compound & space group & functional & mean energy of the filled rubidium p states [eV] & p-band separation ΔE = E$_{bottom}$(F p) − E$_{top}$(Rb p) [eV] \\
\hline
cubic Rb$_{2}$KHoF$_{6}$ & Fm$\bar{3}$m & DFT-r2SCAN & -7.39 & 6.00 \\